{"formula": "K2CuNbS4", "sg": "Fddd", "xc": "r²SCAN", "density [g/cm³]": 2.84, "energy above competing phases [meV/atom]": -4, "cohesive energy [eV/atom]": 4.21}
{"formula": "YMg2Ga4", "sg": "Immm", "xc": "r²SCAN", "density [g/cm³]": 4.85, "energy above competing phases [meV/atom]": 6, "cohesive energy [eV/atom]": 3.12, "states at Fermi level [per eV per atom]": 0.31}